compound & symmetry & theory & average electron effective mass [m_e] \\
\hline
ordered Cd0.5Zn0.5Te & R3m, no. 160 & GGA-PBE & 0.06 \\